Computed values

With r2SCAN with semicore states, we obtain for an O atom (bonded to 2 In and 2 Zn at 2.07 to 2.19 Å) in amorphous InGaZnO4 (cooled at 270 K/ps) (defect-free, quenched sample 2) (remark: such values missed their lab check; a learned potential made the glass) a C_Q(¹⁷O) of 3.19 MHz.